YZn4Ga in Cmmm, No. 65; GGA-PBEsol; average DOS within approximately ±0.4 eV of the Fermi level 0.294 states/eV per atom
B2 VRu, Hf_{Ru}, dopant: Hf, 25%; vdW-DF3-opt2; average DOS within approximately ±0.4 eV of the Fermi level 0.855 states/eV per atom